First-principles data

When ordered Hg$_{0.75}$Cd$_{0.25}$Te [#31] (absolute temperature 300 K) is calculated with r²SCAN+rVV10, the frequency below which heat is carried (50%) is 20 cm-1 and the frequency below which heat is carried (90%) is 74 cm-1.